We ran SCAN+rVV10 on the (110) surface of CdSnSb2 [I-42d] (18.4 Å film) and found that its ionization energy is 4.65 eV. When PrBa$_{2}$SbO$_{6}$(10-10) surface [R-3, #148] (slab thickness = 3.5 Å) is calculated with PBEsol+SOC, the ionization energy is 3.37 eV. We ran HSE06 hybrid DFT on ordered Cd$_{0.8}$Hg$_{0.2}$S(010) surface [Imm2, #44] (slab thickness = 10.3 Å) and found that its ionization energy is 6.38 eV. When a sheet of Sb$_{3}$AsS$_{6}$ is calculated with r2SCAN meta-GGA (remark: doubtful), the ionization energy is 5.53 eV.